With PBEsol ΔSCF on r2SCAN+rVV10 geometries, we obtain for a C atom (bonded to 3 F, and to Ru of the surface) of intact adsorbed CF3 on Ru(0001), with a quarter layer of O in hcp hollows (2×2) (coverage 0.99 per nm²) (remark: not checked against measurements) a core-level C 1s binding-energy shift (relative to C bonded to 4 H in gaseous CH4, after adding the adsorbate-free surface's work function) of 3.43 eV.